{"formula": "Cu2SnSe2S", "sg": "Cc", "xc": "HSE06", "computed E_g (direct) [eV]": 0.34}
{"formula": "Ti2Sn3O10", "sg": "Cmm2, No. 35", "xc": "HSE06", "birefringence at 193 nm from the HSE06 band structure": 0.086, "refractive index n at 193 nm from the HSE06 band structure": 2.05}
{"formula": "Mg3Ni2Ga", "sg": "Fd-3m, No. 227", "case": "double counting: fixed, bands: pbesol, kelvin: 600", "xc": "PBEsol+DMFT at 600 K with a fixed double counting", "remark": "with mostly assumed scattering", "paramagnetic-state power factor at 600 K from dynamical mean-field theory [μW/(cm K²)]": 30.6, "κ_e(600 K) from paramagnetic DMFT [W/m-K]": 41.5}
{"formula": "LuWN2", "sg": "P-1, No. 2", "case": "temperature: 300, grain: 20", "xc": "Boltzmann equation in r²SCAN+rVV10", "directionally averaged lattice thermal conductivity κ_L at 300 K from the r2SCAN phonon BTE [W/m-K]": 15.74, "worst-direction phonon thermal conductivity k_ph at 300 K (Boltzmann transport, r2SCAN) [W/m-K]": 13.49, "highest-to-lowest directional ratio of lattice thermal conductivity κ_l at 300 K obtained by solving the BTE with r2SCAN force constants": 1.34, "mean ratio of phonon line width to phonon frequency at 300 K (DFT-BTE, r2SCAN) [%]": 0.77, "r2SCAN BTE coherent share of κ_lat at 300 K [%]": 1.12, "average lattice thermal conductivity at 300 K for a grain size of 20 nm (r2SCAN+rVV10) [W/m-K]": 4.7}